DFT results

- rhombohedral Zr₄P₃S (R-3m, #166), Nb dopant on a Zr site (next to 6 P), 1 of 16 replaced: r²SCAN (remark: doubtful: the cells may differ in a second way, such as a distortion that only some of them made, so their differences needn't come from the stated change) density of states N(E) averaged over approximately EF ± 0.4 eV 0.414 states/eV per atom
- orthorhombic WTiC₂ (Pmm2, #25), Ta dopant on a Ti site, 1 of 8 replaced: OFR2 density of states N(E) averaged over approximately EF ± 0.4 eV 0.698 states/eV per atom
- orthorhombic Ni₂SnAs (Pmmn, #59), Cd dopant on a Sn site, 1 of 8 replaced: N12 substitutional energy 0.7 eV
- tetragonal V₄W₃Cr (110) (P4/mmm, #123), d_slab = 8.5 Å: HISS WF 5.0 eV
- Ag2CdSiS4 (Pmn21), Sb substituting for Si, 1 in 4: GGA-PBEsol total spin moment per cell 0.926 μB, maximum local spin moment 0.156 μB
- HfZrAuAg (P4mm), (110) surface, 7.3 Å film: HSEsol (remark: doubtful: it includes the strain energy of another functional's geometry) γ_surf 1.8 J/m²
- Cr₂GaC MAX phase: DFT-LDA density of states N(E) averaged over approximately EF ± 0.4 eV 0.911 states/eV per atom
- monoclinic Hf₂SnSSe₅ (Cm, #8), two-dimensional structure, 2 ML: HISS E_vac − E_VBM 6.8 eV